{"compound": "tetragonal magnesium silicon arsenide (110)/tetragonal silver aluminum selenide (110) heterojunction, coincidence cell 2", "method": "r²SCAN+rVV10 with dielectric-dependent hybrid r²SCAN band edges", "remark": "this method missed its lab check", "valence band offset of MgSiAs2 with respect to AgAlSe2 [eV]": 0.76, "conduction band offset of MgSiAs2 with respect to AgAlSe2 [eV]": -0.04}
{"compound": "cubic K2Pt(111)/trigonal Rb2PtC2(11-20) heterojunction", "method": "r²SCAN+rVV10 with HSE06 band edges", "valence band offset of K2Pt with respect to Rb2PtC2 [eV]": -0.21, "conduction band offset of K2Pt with respect to Rb2PtC2 [eV]": 0.13}
{"compound": "chalcopyrite magnesium germanium arsenide (100)/tetragonal zinc germanium arsenide (100) heterojunction, coincidence cell 2", "method": "HSE06", "remark": "not checked against measurements", "valence band offset of MgGeAs2 with respect to ZnGeAs2 [eV]": -0.38, "conduction band offset of MgGeAs2 with respect to ZnGeAs2 [eV]": 0.10}
{"compound": "hexagonal molybdenum disulfide (0001)/ε-GaSe(0001) heterojunction", "method": "r²SCAN+rVV10 with HSE06 band edges", "valence band offset of MoS2 with respect to GaSe [eV]": -0.33, "conduction band offset of MoS2 with respect to GaSe [eV]": -0.66}
{"compound": "P42/nmc ZrO2(100) on Pc Ag2ZnSiO4(010)", "method": "r²SCAN+rVV10 with HSE06 band edges", "valence band offset of ZrO2 with respect to Ag2ZnSiO4 [eV]": -0.98, "conduction band offset of ZrO2 with respect to Ag2ZnSiO4 [eV]": 2.53}
{"compound": "cubic iridium triphosphide (100)/t-ZrO2(001) heterojunction", "method": "r²SCAN+rVV10 with HSE06 band edges", "valence band offset of IrP3 with respect to ZrO2 [eV]": 4.86, "conduction band offset of IrP3 with respect to ZrO2 [eV]": -0.14}
{"compound": "Pnnm Bi2O2S(110) on R-3m CaUO4(01-12)", "method": "r²SCAN+rVV10 with HSE06 band edges", "valence band offset of Bi2O2S with respect to CaUO4 [eV]": 2.29}
{"compound": "tetragonal HgCdTe2(001) [zincblende (100)]/hexagonal InGaO3(10-12) heterojunction", "method": "r²SCAN+rVV10 with HSE06 band edges", "valence band offset of HgCdTe2 with respect to InGaO3 [eV]": 3.06, "conduction band offset of HgCdTe2 with respect to InGaO3 [eV]": 0.20}
{"compound": "monoclinic alumina(100)/orthorhombic strontium bismuth tantalate (100) heterojunction", "method": "r²SCAN+rVV10 with HSE06 band edges", "valence band offset of Al2O3 with respect to SrBi2Ta2O9 [eV]": 0.26, "conduction band offset of Al2O3 with respect to SrBi2Ta2O9 [eV]": 3.17}
{"compound": "cuprite cuprous oxide (111)/trigonal hafnium disulfide (0001) heterojunction", "method": "r²SCAN+rVV10 with HSE06 band edges", "valence band offset of Cu2O with respect to HfS2 [eV]": 0.88, "conduction band offset of Cu2O with respect to HfS2 [eV]": 0.99}
{"compound": "tetragonal cadmium silicon arsenide (110)/cubic aluminum arsenide (110) heterojunction", "method": "HSE06", "remark": "not checked against measurements", "valence band offset of CdSiAs2 with respect to AlAs [eV]": 0.33, "conduction band offset of CdSiAs2 with respect to AlAs [eV]": -0.19}
{"compound": "Cmc21 Si2N2O(110) on P42/mnm GeO2(100)", "method": "r²SCAN+rVV10 with HSE06 band edges", "valence band offset of Si2N2O with respect to GeO2 [eV]": 2.02, "conduction band offset of Si2N2O with respect to GeO2 [eV]": 4.92}
{"compound": "trigonal silica(10-10)/cubic zirconia(110) heterojunction", "method": "r²SCAN+rVV10 with HSE06 band edges", "valence band offset of SiO2 with respect to ZrO2 [eV]": -0.08, "conduction band offset of SiO2 with respect to ZrO2 [eV]": 2.78}
{"compound": "cubic calcium oxide (100)/layered perovskite Ca3Ti2O7(100) heterojunction", "method": "r²SCAN+rVV10 with HSE06 band edges", "valence band offset of CaO with respect to Ca3Ti2O7 [eV]": 0.03, "conduction band offset of CaO with respect to Ca3Ti2O7 [eV]": 1.31}
{"compound": "trigonal tellurium(10-10)/trigonal hafnium disulfide (0001) heterojunction", "method": "r²SCAN+rVV10 with HSE06 band edges", "valence band offset of Te with respect to HfS2 [eV]": 1.79, "conduction band offset of Te with respect to HfS2 [eV]": 0.36}
{"compound": "I-42d MgSiAs2(110) on I-42d ZnGeAs2(110)", "method": "r²SCAN+rVV10", "remark": "not checked against measurements", "valence band offset of MgSiAs2 with respect to ZnGeAs2 [eV]": -0.60, "conduction band offset of MgSiAs2 with respect to ZnGeAs2 [eV]": 0.25}